{"compound": "Ba2Ga3Te6O16F5", "space_group": "P4/mbm", "method": "r2SCAN", "energy separation between the two highest valence bands [eV]": 0.00}